MFM capacitor of tetragonal (P4mm) PbTiO3 (001) with its Ir-terminated IrAl(001) top and bottom electrodes shorted, 16 cation planes thick, ending in TiO2 below and PbO above, CsCl-type IrAl strained to fit the film, abrupt single-domain model, polarized toward the top interface | TASK on r2SCAN+rVV10 geometries (remark: not checked against measurements; the electrode is strained by up to 8.3%) | out-of-plane electric field in the film (negative if it opposes the polarization): -0.3 MV/cm
one absorbed water molecule (undissociated or split into a hydroxyl pair) in an amorphous oxide with cation ratio In:Ga:Zn = 1:1:2, at a site beside a void where it rests at charge 0 as two hydroxyls, with O bonded to Ga at 1.85 Å, Zn at 2.07 Å, and O bonded to Zn at 2.03 Å, In at 2.19 Å, Zn at 2.44 Å | DFT-r2SCAN (remark: a learned potential made the glass; not checked against measurements, and a related check on crystals missed; one site in one model) | energy as two hydroxyls less that as the whole molecule: -0.53 eV
bare Mo(110) surface, Cl atom (in Cl3Ta; bonded to Ta, and to Mo of the surface) of reacted TaCl5 (split into Cl3Ta (on Mo) and 2 × Cl (on Mo)), adsorbed at an areal density of 0.89/nm² | r2SCAN on r2SCAN+rVV10 geometries (remark: other products may be lower) | Bader charge of Cl (ground state): -0.61 e | Bader charge of Cl (with the core hole, counting its charge): -0.07 e | adsorbate's gain of Bader electrons with the core hole (which overstates the charge transfer): 0.73
a-InGaZnO4 obtained at a quenching rate of 270 K ps⁻¹, O atom (bonded to 2 In and 2 Zn at 1.94 to 2.20 Å), pristine structure from quench run 4 | DFT-r2SCAN (remark: such values missed their lab check; a learned potential made the glass; the sign means little, as η is near 1) | quadrupole coupling C_Q of ¹⁷O: -2.61 MHz | field-gradient asymmetry η: 0.97
clean (100)-oriented TiN surface, reaction PhCOOH → C7H5O2* + H* (by O-H scission, with the H going to the surface's N; PhCOOH = benzoic acid), 1.16 nm² supercell, gas pressure 10 Pa | transition-state theory on rev-vdW-DF2//r2SCAN+rVV10 (remark: this method missed its lab check on sticking probabilities; a structure isn't fully relaxed; the path was followed in a higher electronic state) | Arrhenius activation energy of the reaction from the adsorbed state (250 °C): 0.09 eV | log10 of the rate constant of the reaction from the adsorbed state in s⁻¹ (250 °C): 12.0 | log10 of the reverse rate constant in s⁻¹ (250 °C): 8.4 | log10 of the forward rate per site in s⁻¹, ignoring the reverse reaction (250 °C): 4.3
in-layer Pd interstitial defect in free-standing ML 2H-MoS2 | dielectric-dependent range-separated hybrid r2SCAN (remark: the same atoms are lower as another defect; such values missed their lab check) | transition level above valence band (0/-1): 2.21 eV | transition level below conduction band (0/-1): 0.55 eV | transition level relative to the vacuum level (0/-1): -4.45 eV
wurtzite GaN with B on 8.33% of the cation sites, (0001) film at 0% biaxial strain, one quasi-random Ga44B4N48 cell | r2SCAN+rVV10 (remark: the same calculation in HSE06 missed its lab check) | theoretical band gap (counting any defect levels): 2.58 eV
gas-phase reaction CoEt(CO)4 → CoEt(CO)3 + CO | ωB97M(2)//PBE0-D3(BJ) (remark: this method missed its lab check) | bond dissociation enthalpy at 298 K: 105.9 kJ/mol
(Mg, Ti) co-doped layered hexagonal AlN with 4.17% Mg and 4.17% Ti on the cation sites, layers held flat, zero external stress, random alloy modelled by one Al44Mg2Ti2N48 SQS | HSE06 on r2SCAN+rVV10 geometries (remark: this method missed its lab check) | theoretical band gap (counting any defect levels): 3.09 eV
pristine Cu(111), reaction IMe → C5H7N2* + H* (by C-H scission; IMe = 1,3-dimethylimidazol-2-ylidene), cell footprint 0.88 nm² | RPBE//r2SCAN+rVV10 (remark: not checked against measurements) | reaction energy (from the separated reactants to the adsorbed products): 0.25 eV
wurtzite GaN doped with 4.17% Er on the cation sites, zero external stress, random alloy modelled by one Ga46Er2N48 SQS | DFT-r2SCAN (remark: not checked against measurements) | lattice constant a: 3.208 Å | lattice constant c: 5.208 Å
bond scission of adsorbed CH2CH2CH2C that gives CHCH2CH2C* and H* on iridium (111) | harmonic transition-state theory on RPBE//rev-vdW-DF2 | log10 of the forward rate constant in s⁻¹ (200 °C): 7.5 | log10 of the forward rate constant in s⁻¹ (300 °C): 8.4 | log10 of the forward rate constant in s⁻¹ (400 °C): 9.1 | log10 of the backward rate constant in s⁻¹ (300 °C, per site at unit coverages): 8.5